{"compound": "Ru(0001), with a full layer of H in fcc hollows", "system": "surface Ru atom (bonded to 2 H and 9 Ru, and to Si of the adsorbate; 0.1 Å above the adsorbate-free surface's top heavy atom; one of 2 alike) beside intact adsorbed SiF2, coverage 0.99 per nm²", "method": "RPBE ΔSCF on r2SCAN+rVV10 geometries", "remark": "its lab check passed, but had no case like this; a bond of the surface opens", "binding energy of the Ru 3d5/2 photoemission line (zero at the Fermi level, calibrated using one measured line) [eV]": 279.78, "Ru 3d5/2 core-level shift with respect to the substrate line [eV]": -0.22}